{"formula": "Sc2YInO6", "sg": "R3", "case": "+0.5% biaxial strain in the (0001) plane", "xc": "DFT-r2SCAN", "electron effective mass [mₑ]": 0.53}
{"formula": "WMo2S6", "case": "sheet, +3.6% biaxial strain in its plane", "xc": "RPBE+SOC", "electron effective mass [mₑ]": 0.35}
{"formula": "Ga4Cl7", "sg": "R-3m, No. 166", "xc": "rev-vdW-DF2", "electron effective mass [mₑ]": 0.74}
{"formula": "barium stannate (BaSnO3)", "sg": "I4/m, No. 87", "xc": "DFT-PBE", "electron effective mass [mₑ]": 0.37, "measured": "BaSnO3 (Pm-3m): electron mass 0.4 m_e (film, 298 K, from thermopower versus carrier density, La-doped, thermopower modulation)"}